First-principles data

A surface Zn atom (bonded to 4 O; 1.2 Å below the adsorbate-free surface's top heavy atom; one of 5 alike) beside reacted SiHMe3 (split into C3H9Si (on O) and H (on Zn)) on ZnO(0001) (wurtzite, hydroxylated, 5.6 bridging OH/nm²) (0.92 nm⁻² coverage) was studied in PBEsol ΔSCF on r²SCAN+rVV10 geometries (remark: its lab check passed, but had no case like this; the slab has an unscreened polarization field; the slab's own field lowers the top's lines by roughly 0.2 eV against the substrate's; other products may be lower), where its Zn 2p3/2 binding energy shift relative to the substrate peak equals 0.49 eV.